Calculations on Cu5La (F-43m, #216) with DFT-HSE06 yield a lowest optical phonon at the zone centre (negative if imaginary) of 84.72 cm⁻¹.
With DFT-PBEsol, we obtain for Cu4W (I4/m, #87) a lowest optical phonon at the zone centre (negative if imaginary) of 135.3 cm⁻¹.